Simulation summary

1. tetragonal La1 Sb1 Y1 [I4/mmm]: r2SCAN+rVV10 Sb 5s orbital occupancy per atom 1.5, occupied Sb 5s band center relative to the Fermi level -9.65 eV, Sb 5p orbital occupancy per atom 3.7, occupied Sb 5p band center relative to the Fermi level -2.91 eV
2. monoclinic As2 Rh3 Sb2 [P2_1/c]: DFT (r2SCAN) Rh 4d orbital occupancy per atom 8.3, occupied Rh 4d band center relative to the Fermi level -3.27 eV, Sb 5s orbital occupancy per atom 1.7, occupied Sb 5s band center relative to the Fermi level -9.86 eV, Sb 5p orbital occupancy per atom 3.1, occupied Sb 5p band center relative to the Fermi level -3.79 eV